Relaxed structures from a DFT study of an O vacancy holding one H in amorphous In-Sn-Zn oxide (In:Sn:Zn = 4:1:1)

They can include metastable forms and reference structures, such as a clean host or a free molecule. Learned potentials proposed many of the starting structures, and made any amorphous part.

A periodic cell (HIn40O89Sn10Zn10, charge +1), relaxed in HSE06:
150
Lattice="12.4676 0 0 0 12.4676 0 0 0 12.4676" pbc="T T T"
In 6.721 0.069 0.298
O 4.542 0.039 0.625
Sn 4.184 2.072 0.729
O 1.175 7.315 0.755
O 2.084 1.837 0.93
In 10.571 3.537 1.029
O 12.432 12.123 1.01
O 3.744 4.146 1.098
O 6.958 10.68 1.114
O 9.709 9.188 1.209
O 2.673 10.627 1.167
Sn 10.818 10.843 1.228
O 6.792 4.471 1.418
In 1.047 9.441 1.512
O 12.264 4.853 1.57
O 8.936 6.742 1.603
In 6.359 8.657 1.576
In 1.684 3.87 1.783
O 7.656 0.791 2.03
O 11.175 1.9 2.082
In 4.902 5.269 2.433
In 0.69 0.899 2.473
Zn 1.861 6.759 2.466
O 3.75 6.928 2.474
Zn 9.523 1.148 2.585
O 4.753 2.153 2.617
In 3.994 11.402 2.62
Sn 8.038 5.377 2.783
O 4.956 9.509 2.763
O 11.999 10.179 2.803
O 9.73 4.306 2.861
Sn 9.644 8.164 2.935
O 9.761 11.642 2.884
O 6.432 6.624 2.985
O 11.475 7.33 2.965
In 7.629 11.168 3.034
O 7.76 9.012 3.244
O 1.393 2.657 3.404
O 1.65 8.525 3.352
O 2.631 0.284 3.549
In 6.554 1.781 3.541
In 11.64 5.36 3.615
O 1.38 5.353 3.713
O 5.758 12.079 3.738
In 3.682 8.394 4.03
O 7.304 3.95 4.208
O 4.13 4.364 4.206
O 8.928 6.677 4.24
In 3.352 2.188 4.26
O 8.557 1.591 4.373
In 12.415 8.445 4.535
In 11.187 11.277 4.517
O 0.101 0.419 4.563
O 10.249 9.201 4.679
O 3.402 10.467 4.694
In 7.045 7.641 4.823
O 11.419 3.772 4.969
In 9.267 3.482 5.193
Zn 0.341 2.365 5.276
O 7.561 11.035 5.313
O 5.301 2.019 5.388
Sn 2.57 5.161 5.383
In 5.403 10.67 5.365
In 1.859 11.702 5.373
O 3.121 7.043 5.546
O 5.34 8.602 5.536
O 11.841 6.64 5.593
In 5.766 4.136 5.749
O 0.308 10.205 5.665
O 2.199 3.155 5.84
In 8.124 0.461 6.072
O 6.397 6.101 6.075
In 9.947 7.173 6.227
O 10.011 11.928 6.218
O 9.57 5.086 6.547
In 9.002 10.034 6.51
O 8.139 8.127 6.591
O 2.764 0.588 6.711
In 11.698 4.742 6.926
O 4.104 4.86 6.888
O 9.043 2.134 6.994
In 4.721 7.098 7.033
O 1.352 5.255 7.148
In 4.805 0.87 7.164
O 11.94 2.611 7.302
O 4.991 11.194 7.307
O 10.527 8.971 7.481
O 6.865 0.604 7.74
In 10.792 0.904 7.678
O 6.846 3.944 7.67
Zn 7.671 5.814 7.688
O 0.013 12.225 7.684
In 12.409 10.082 7.846
In 2.695 3.516 7.953
O 2.06 10.652 8.162
O 3.305 7.911 8.351
O 4.466 2.397 8.505
O 8.24 10.375 8.547
In 1.811 0.238 8.608
Sn 7.832 2.441 8.685
O 5.978 6.512 8.749
In 1.639 6.642 8.746
Zn 5.241 4.683 8.818
O 9.134 6.515 8.831
O 0.323 8.294 8.849
Zn 9.06 8.44 8.842
O 11.765 4.973 9.039
In 6.307 11.135 8.973
Sn 3.554 9.781 9.092
O 1.545 2.306 9.188
Zn 12.124 3.036 9.272
O 9.598 0.626 9.4
O 3.202 4.997 9.391
O 9.498 3.414 9.534
O 5.483 9.254 9.471
O 11.531 10.72 9.813
O 4.284 11.63 9.881
Sn 10.047 5.26 10.141
In 9.416 11.104 10.211
Zn 5.297 2.322 10.275
H 7.544 0.458 10.359
In 5.701 7.475 10.55
In 11.777 8.7 10.614
O 9.517 8.993 10.665
O 7.313 12.062 10.746
O 1.704 0.026 10.823
O 5.741 4.317 10.819
O 1.204 6.701 10.759
O 11.926 1.717 10.871
Zn 9.949 1.949 10.878
O 2.829 9.478 10.945
In 1.519 2.171 11.342
O 3.622 2.527 11.316
In 3.567 4.796 11.426
O 8.449 5.49 11.427
O 10.952 6.894 11.416
In 12.179 12.039 11.357
O 11.188 4.367 11.659
O 4.172 6.756 11.718
Zn 2.537 7.767 11.76
In 3.245 11.371 11.761
Sn 7.308 3.898 12.037
O 1.526 4.281 12.075
O 10.1 11.848 12.084
O 6.107 2.076 12.227
Sn 0.107 5.797 12.159
In 8.976 7.61 12.183
O 6.886 7.949 12.194
O 8.919 2.73 12.382
O 12.211 9.806 12.359

A periodic cell (HIn40O89Sn10Zn10, charge +1), relaxed in r2SCAN:
150
Lattice="12.4676 0 0 0 12.4676 0 0 0 12.4676" pbc="T T T"
In 6.791 0.029 0.147
O 4.567 0.064 0.675
Sn 4.181 2.088 0.724
O 1.206 7.335 0.772
O 2.055 1.856 0.947
In 10.552 3.509 1.008
O 0.078 12.005 1.046
O 3.749 4.156 1.099
O 2.805 10.528 1.118
O 6.854 10.645 1.108
O 9.692 9.162 1.182
Sn 10.833 10.802 1.255
O 6.789 4.41 1.39
In 1.087 9.485 1.516
O 12.229 4.827 1.577
O 9.01 6.659 1.589
In 6.288 8.615 1.576
In 1.69 3.894 1.82
O 7.643 0.753 1.96
O 11.171 1.828 2.02
In 4.922 5.26 2.424
Zn 1.941 6.787 2.445
In 0.692 0.887 2.477
Zn 9.503 1.099 2.51
O 3.826 6.979 2.466
O 4.749 2.163 2.622
In 4.05 11.418 2.609
Sn 8.038 5.333 2.754
O 11.998 10.133 2.839
O 9.721 4.233 2.879
O 6.458 6.622 2.945
O 11.497 7.334 2.929
Sn 9.645 8.141 2.92
O 5.019 9.543 2.889
O 9.735 11.603 2.885
In 7.567 11.141 3.01
O 7.763 8.991 3.232
O 1.394 2.64 3.428
O 1.688 8.546 3.353
O 2.628 0.242 3.549
In 6.574 1.779 3.493
In 11.645 5.367 3.599
O 1.416 5.353 3.651
O 5.763 12.114 3.8
In 3.695 8.414 4.077
O 7.281 3.911 4.172
O 4.135 4.347 4.192
O 8.932 6.644 4.226
O 8.578 1.555 4.33
In 3.37 2.143 4.277
In 12.431 8.442 4.517
In 11.155 11.256 4.522
O 0.082 0.416 4.591
O 10.228 9.161 4.696
In 7.04 7.65 4.806
O 3.401 10.469 4.803
O 11.454 3.759 4.934
In 9.292 3.471 5.119
Zn 0.372 2.371 5.255
O 5.327 1.989 5.419
Sn 2.57 5.135 5.36
O 7.511 11.002 5.362
In 1.838 11.705 5.411
O 3.104 7.025 5.533
In 5.378 10.674 5.478
O 11.865 6.619 5.556
O 5.343 8.594 5.605
In 5.761 4.111 5.73
O 0.287 10.2 5.674
O 2.222 3.122 5.84
In 8.065 0.468 6.044
O 6.391 6.078 6.012
In 9.959 7.163 6.196
O 9.968 11.918 6.2
O 9.582 5.055 6.517
O 8.117 8.06 6.622
In 8.957 10.012 6.552
O 2.786 0.614 6.744
In 11.71 4.748 6.898
O 4.106 4.832 6.895
O 9.047 2.125 6.972
In 4.71 7.014 7.017
O 1.355 5.229 7.096
In 4.818 0.871 7.223
O 11.997 2.617 7.261
In 10.823 0.934 7.511
O 10.511 8.94 7.469
O 4.933 11.108 7.513
O 6.865 4.011 7.636
Zn 7.651 5.904 7.648
O 0 12.215 7.671
O 6.875 0.609 7.784
In 12.366 10.073 7.84
In 2.675 3.532 7.965
O 2.071 10.705 8.134
O 3.291 7.855 8.315
O 4.52 2.473 8.543
In 1.762 0.284 8.621
O 8.257 10.32 8.579
Sn 7.863 2.603 8.679
O 5.959 6.494 8.726
O 0.326 8.263 8.739
O 9.163 6.464 8.806
In 1.585 6.578 8.757
Zn 9.066 8.392 8.836
Zn 5.285 4.569 8.896
Sn 3.581 9.724 8.908
O 11.867 5.041 9.02
H 8.769 0.44 9.19
O 1.495 2.338 9.204
In 6.378 11.203 9.167
Zn 12.034 3.033 9.263
O 9.725 0.476 9.368
O 3.09 5.04 9.406
O 9.787 3.31 9.46
O 5.418 9.344 9.639
O 11.516 10.636 9.83
Sn 10.114 5.23 10.13
O 4.592 12.172 10.113
Zn 4.92 1.645 10.277
In 9.367 10.934 10.401
In 5.67 7.413 10.557
In 11.852 8.594 10.59
O 9.532 8.863 10.673
O 1.751 0.039 10.817
O 1.075 6.885 10.773
O 2.818 9.611 10.795
O 7.523 11.948 10.767
O 11.905 1.607 10.858
Zn 9.968 1.892 10.945
O 5.702 4.585 10.874
O 3.551 2.565 11.32
In 1.446 2.206 11.369
In 3.585 4.83 11.433
O 8.484 5.395 11.383
O 10.931 6.829 11.438
In 12.249 11.931 11.366
O 11.26 4.295 11.633
O 4.067 6.847 11.717
Zn 2.495 7.912 11.704
In 3.34 11.408 11.737
Sn 7.237 3.844 11.96
O 6.048 2.058 12.09
O 1.54 4.34 12.088
O 10.17 11.862 12.134
Sn 0.113 5.814 12.203
In 8.948 7.514 12.177
O 6.861 7.854 12.215
O 12.23 9.758 12.346
O 8.892 2.684 12.358

A periodic cell (HIn40O89Sn10Zn10, charge +1), relaxed in HSE06:
150
Lattice="12.4676 0 0 0 12.4676 0 0 0 12.4676" pbc="T T T"
In 6.791 0.028 0.155
O 4.566 0.058 0.67
Sn 4.194 2.078 0.725
O 1.205 7.327 0.761
O 2.065 1.853 0.934
In 10.557 3.527 1.018
O 0.042 12.039 1.039
O 3.753 4.142 1.101
O 2.763 10.572 1.121
O 6.886 10.661 1.123
O 9.713 9.164 1.2
Sn 10.845 10.8 1.26
O 6.793 4.426 1.4
In 1.091 9.471 1.52
O 12.255 4.832 1.571
O 8.969 6.691 1.597
In 6.332 8.643 1.564
In 1.695 3.876 1.797
O 7.638 0.752 1.975
O 11.164 1.855 2.031
In 4.915 5.256 2.429
In 0.69 0.89 2.466
Zn 9.503 1.101 2.522
Zn 1.909 6.776 2.455
O 3.794 6.938 2.484
O 4.755 2.154 2.619
In 4.049 11.406 2.604
Sn 8.033 5.345 2.761
O 4.976 9.512 2.808
O 12.015 10.148 2.834
O 9.725 4.27 2.867
O 11.481 7.324 2.949
Sn 9.642 8.144 2.922
O 9.748 11.605 2.889
O 6.448 6.61 2.959
In 7.586 11.147 3.019
O 7.759 8.997 3.235
O 1.405 2.633 3.407
O 1.676 8.538 3.358
O 2.643 0.249 3.543
In 6.563 1.76 3.503
In 11.658 5.362 3.6
O 1.41 5.335 3.668
O 5.767 12.08 3.801
In 3.697 8.4 4.051
O 7.298 3.924 4.189
O 4.138 4.342 4.195
O 8.921 6.658 4.221
O 8.554 1.565 4.347
In 3.37 2.155 4.262
In 12.422 8.448 4.516
In 11.164 11.252 4.524
O 0.093 0.404 4.57
O 10.239 9.167 4.68
In 7.038 7.643 4.803
O 3.417 10.461 4.77
O 11.444 3.763 4.935
In 9.285 3.478 5.132
Zn 0.37 2.374 5.239
O 5.311 1.996 5.406
Sn 2.575 5.131 5.359
O 7.515 10.998 5.373
In 1.852 11.695 5.362
O 3.12 7.013 5.517
In 5.38 10.662 5.485
O 11.863 6.631 5.56
O 5.342 8.591 5.572
In 5.763 4.119 5.732
O 0.298 10.204 5.678
O 2.22 3.127 5.834
In 8.07 0.459 6.047
O 6.38 6.089 6.024
In 9.957 7.165 6.17
O 9.969 11.918 6.194
O 9.602 5.066 6.504
O 8.133 8.065 6.599
In 8.956 10.014 6.564
O 2.771 0.573 6.729
In 11.71 4.746 6.9
O 4.102 4.834 6.882
O 9.033 2.117 6.978
In 4.701 7.019 7.006
O 1.357 5.237 7.105
In 4.798 0.861 7.198
O 11.968 2.61 7.266
In 10.802 0.927 7.525
O 10.518 8.944 7.454
O 4.913 11.093 7.506
O 6.856 4.023 7.641
O 6.84 0.574 7.738
Zn 7.632 5.925 7.668
O 12.432 12.205 7.712
In 12.369 10.071 7.856
In 2.689 3.536 7.961
O 2.062 10.705 8.189
O 3.285 7.88 8.29
O 4.498 2.44 8.519
In 1.742 0.283 8.604
O 8.263 10.323 8.584
Sn 7.843 2.603 8.673
O 5.937 6.519 8.736
O 9.146 6.459 8.832
In 1.599 6.596 8.75
O 0.325 8.274 8.776
Zn 9.112 8.39 8.84
Zn 5.285 4.594 8.905
Sn 3.586 9.735 8.915
O 11.838 5.026 9.016
H 8.766 0.467 9.243
O 1.513 2.331 9.189
In 6.38 11.213 9.156
Zn 12.052 3.037 9.257
O 9.724 0.481 9.387
O 3.118 5.031 9.4
O 9.739 3.333 9.472
O 5.425 9.355 9.61
O 11.509 10.632 9.853
Sn 10.105 5.229 10.137
O 4.597 12.159 10.123
Zn 4.92 1.637 10.264
In 9.359 10.928 10.411
In 5.667 7.459 10.554
In 11.849 8.607 10.617
O 9.537 8.86 10.686
O 1.736 0.033 10.811
O 1.1 6.852 10.764
O 2.878 9.596 10.814
O 7.513 11.928 10.777
O 11.919 1.628 10.858
Zn 9.976 1.934 10.935
O 5.719 4.532 10.877
O 3.565 2.552 11.328
In 1.469 2.191 11.356
In 3.602 4.813 11.426
O 8.491 5.396 11.403
O 10.951 6.83 11.437
In 12.231 11.948 11.367
O 11.252 4.311 11.647
O 4.087 6.823 11.691
Zn 2.51 7.887 11.7
In 3.325 11.414 11.736
Sn 7.242 3.847 11.987
O 6.06 2.057 12.126
O 1.549 4.328 12.077
O 10.171 11.833 12.138
Sn 0.127 5.804 12.188
In 8.953 7.503 12.174
O 6.87 7.882 12.201
O 8.899 2.71 12.367
O 12.244 9.761 12.362

A periodic cell (HIn40O89Sn10Zn10, charge +1), relaxed in r2SCAN:
150
Lattice="12.4676 0 0 0 12.4676 0 0 0 12.4676" pbc="T T T"
In 6.809 0.031 0.184
O 4.58 0.076 0.632
Sn 4.212 2.112 0.712
O 1.19 7.39 0.72
O 2.098 1.866 0.935
In 10.593 3.543 0.998
O 0.078 12.05 1.024
O 3.765 4.173 1.099
O 2.815 10.546 1.09
O 9.704 9.194 1.194
O 6.845 10.663 1.167
Sn 10.824 10.852 1.225
O 6.821 4.413 1.431
In 1.08 9.526 1.489
O 12.254 4.87 1.564
O 9.009 6.698 1.598
In 6.314 8.631 1.627
In 1.699 3.904 1.81
O 7.663 0.779 1.971
O 11.198 1.864 2.022
In 4.94 5.263 2.433
Zn 1.92 6.81 2.395
In 0.712 0.905 2.466
Zn 9.524 1.145 2.508
O 3.812 6.963 2.472
O 4.762 2.165 2.616
In 4.069 11.43 2.579
Sn 8.069 5.349 2.771
O 11.997 10.165 2.805
O 9.749 4.248 2.881
O 11.505 7.341 2.941
Sn 9.66 8.162 2.934
O 5.016 9.549 2.924
O 9.755 11.643 2.874
O 6.469 6.617 2.986
In 7.61 11.165 3.034
O 1.675 8.558 3.324
O 7.779 8.995 3.263
O 1.404 2.658 3.423
O 2.644 0.244 3.533
In 6.583 1.79 3.501
O 1.415 5.382 3.64
In 11.646 5.37 3.603
O 5.765 12.121 3.794
In 3.669 8.402 4.069
O 7.3 3.916 4.204
O 4.15 4.35 4.192
O 8.97 6.643 4.245
O 8.591 1.557 4.331
In 3.368 2.157 4.266
In 12.433 8.443 4.517
In 11.174 11.282 4.508
O 0.105 0.428 4.568
O 10.255 9.195 4.691
In 7.08 7.608 4.838
O 3.403 10.454 4.808
O 11.452 3.767 4.959
In 9.293 3.459 5.149
Zn 0.362 2.357 5.279
Sn 2.576 5.152 5.335
O 7.538 11.007 5.332
O 5.309 1.987 5.414
In 5.416 10.598 5.394
In 1.84 11.696 5.388
O 11.856 6.617 5.585
O 3.088 7.043 5.552
O 5.355 8.53 5.578
O 0.296 10.198 5.661
O 2.205 3.15 5.839
In 5.777 4.095 5.761
In 8.099 0.459 6.048
O 6.466 6.03 6.098
O 10 11.929 6.209
In 9.963 7.155 6.271
In 9.005 10.023 6.523
O 9.541 5.044 6.561
O 8.141 8.105 6.611
O 2.772 0.627 6.701
In 11.706 4.734 6.914
O 4.1 4.851 6.852
O 9.015 2.135 6.973
In 4.74 7.013 7.021
In 4.796 0.687 7.089
O 1.369 5.257 7.128
O 11.974 2.616 7.299
O 10.535 8.947 7.502
O 4.934 10.997 7.452
In 10.797 0.919 7.635
O 0.031 12.247 7.605
O 6.816 0.559 7.728
Zn 7.7 5.762 7.692
O 6.692 3.862 7.83
In 12.376 10.11 7.825
In 2.692 3.603 7.949
O 2.08 10.726 8.088
H 5.376 2.857 8.16
O 3.311 7.866 8.304
O 4.575 2.34 8.456
O 8.239 10.348 8.528
In 1.769 0.301 8.601
In 1.584 6.647 8.719
Sn 7.97 2.329 8.799
O 9.166 6.515 8.799
O 6.05 6.642 8.753
O 0.364 8.357 8.85
Zn 8.985 8.448 8.854
Sn 3.585 9.749 8.875
O 11.846 5.045 9.019
Zn 5.351 4.841 9.079
In 6.374 11.226 9.131
O 1.574 2.366 9.175
O 9.575 0.694 9.343
Zn 12.054 3.052 9.286
O 3.308 5.024 9.392
O 9.701 3.377 9.497
O 5.401 9.408 9.675
O 11.478 10.777 9.772
O 4.524 12.207 9.997
Sn 10.099 5.272 10.132
Zn 5.037 1.609 10.328
In 9.33 11.163 10.26
In 5.691 7.525 10.612
In 11.713 8.739 10.569
O 1.249 6.721 10.739
O 9.494 9.003 10.67
O 1.744 0.064 10.795
O 2.801 9.646 10.757
O 7.421 11.924 10.794
O 11.948 1.698 10.857
Zn 9.974 1.871 10.944
O 5.735 4.661 10.996
In 1.515 2.224 11.349
O 3.621 2.576 11.285
O 8.506 5.465 11.414
O 10.969 6.91 11.399
In 12.234 12.008 11.352
In 3.581 4.893 11.468
O 11.263 4.365 11.626
O 4.085 6.91 11.736
Zn 2.488 7.952 11.651
In 3.341 11.431 11.699
Sn 7.288 3.884 11.999
O 6.093 2.081 12.114
O 1.556 4.327 12.093
O 10.155 11.935 12.105
Sn 0.136 5.844 12.16
In 8.977 7.598 12.186
O 6.889 7.907 12.26
O 12.214 9.828 12.314
O 8.935 2.72 12.374

A periodic cell (HIn40O89Sn10Zn10, charge +1), relaxed in HSE06:
150
Lattice="12.4676 0 0 0 12.4676 0 0 0 12.4676" pbc="T T T"
In 6.812 0.027 0.197
O 4.583 0.063 0.632
Sn 4.229 2.095 0.712
O 1.192 7.381 0.69
O 2.113 1.857 0.923
In 10.602 3.562 1.005
O 0.039 12.093 1.02
O 3.773 4.155 1.095
O 2.768 10.592 1.093
O 9.73 9.196 1.212
O 6.893 10.676 1.183
Sn 10.834 10.857 1.236
O 6.827 4.423 1.454
O 12.287 4.878 1.55
In 1.082 9.511 1.491
O 8.963 6.736 1.612
In 6.36 8.659 1.61
In 1.707 3.883 1.78
O 7.657 0.775 1.994
O 11.19 1.896 2.04
In 4.934 5.26 2.431
Zn 1.881 6.797 2.395
In 0.709 0.911 2.459
Zn 9.523 1.15 2.526
O 3.771 6.915 2.486
O 4.768 2.152 2.614
In 4.059 11.414 2.579
Sn 8.066 5.363 2.786
O 4.973 9.512 2.833
O 12.018 10.186 2.804
O 9.758 4.295 2.86
Sn 9.656 8.168 2.938
O 9.767 11.647 2.886
O 6.457 6.606 3.001
O 11.489 7.332 2.963
In 7.625 11.171 3.05
O 1.661 8.546 3.322
O 7.776 9.002 3.268
O 1.413 2.657 3.4
O 2.654 0.253 3.529
In 6.569 1.769 3.516
In 11.653 5.362 3.598
O 1.4 5.367 3.658
O 5.761 12.083 3.799
In 3.673 8.385 4.037
In 3.364 2.172 4.249
O 7.32 3.932 4.227
O 4.147 4.344 4.185
O 8.957 6.661 4.244
O 8.565 1.569 4.354
In 12.426 8.451 4.515
In 11.182 11.281 4.515
O 0.113 0.42 4.554
O 10.266 9.202 4.68
In 7.071 7.609 4.835
O 3.416 10.447 4.763
O 11.43 3.774 4.965
In 9.275 3.465 5.184
Zn 0.356 2.365 5.268
Sn 2.578 5.152 5.327
O 7.539 11.004 5.341
In 1.853 11.687 5.34
O 5.291 1.994 5.4
In 5.413 10.59 5.405
O 3.096 7.036 5.532
O 11.855 6.632 5.594
O 5.348 8.531 5.552
O 0.308 10.202 5.668
O 2.198 3.159 5.833
In 5.772 4.107 5.756
In 8.103 0.452 6.056
O 6.447 6.046 6.101
In 9.963 7.168 6.236
O 9.999 11.93 6.207
In 9.002 10.03 6.536
O 9.552 5.068 6.557
O 8.155 8.112 6.589
O 2.757 0.584 6.689
O 4.084 4.859 6.82
In 11.698 4.737 6.916
O 8.995 2.128 6.991
In 4.725 7.01 7.014
In 4.778 0.683 7.067
O 1.367 5.27 7.146
O 11.945 2.616 7.306
O 4.906 10.994 7.443
O 10.538 8.954 7.489
O 12.463 12.242 7.647
O 6.785 0.516 7.682
In 10.775 0.921 7.653
Zn 7.69 5.783 7.693
O 6.679 3.872 7.805
In 12.371 10.116 7.847
In 2.71 3.621 7.946
H 5.36 2.843 8.134
O 2.066 10.724 8.145
O 3.292 7.89 8.275
O 4.568 2.323 8.424
O 8.246 10.353 8.536
In 1.749 0.3 8.585
In 1.566 6.692 8.694
Sn 7.928 2.33 8.81
O 9.139 6.511 8.837
O 6.027 6.653 8.759
O 0.342 8.376 8.901
Zn 9.019 8.45 8.858
Sn 3.59 9.758 8.88
O 11.806 5.026 9.015
Zn 5.396 4.831 9.1
In 6.374 11.232 9.123
O 1.601 2.361 9.158
Zn 12.101 3.059 9.277
O 9.579 0.694 9.36
O 3.379 4.981 9.39
O 9.621 3.401 9.521
O 5.412 9.406 9.628
O 11.465 10.781 9.801
O 4.537 12.193 10.013
Sn 10.084 5.268 10.143
Zn 5.074 1.603 10.319
In 9.32 11.171 10.276
In 5.693 7.558 10.603
In 11.686 8.771 10.608
O 1.312 6.646 10.713
O 9.493 8.999 10.686
O 1.731 0.055 10.787
O 11.968 1.719 10.848
O 2.868 9.627 10.775
O 7.407 11.896 10.81
Zn 9.983 1.92 10.919
O 5.77 4.608 11.012
In 1.548 2.204 11.335
O 3.647 2.547 11.291
O 10.999 6.911 11.396
In 12.214 12.033 11.358
In 3.605 4.868 11.457
O 8.525 5.467 11.457
O 11.259 4.377 11.633
Zn 2.512 7.915 11.636
O 4.117 6.879 11.713
In 3.329 11.437 11.699
Sn 7.304 3.882 12.039
O 1.57 4.303 12.078
Sn 0.159 5.829 12.129
O 10.154 11.911 12.117
O 6.112 2.074 12.16
In 8.983 7.587 12.189
O 6.9 7.936 12.239
O 12.224 9.843 12.336
O 8.948 2.74 12.387
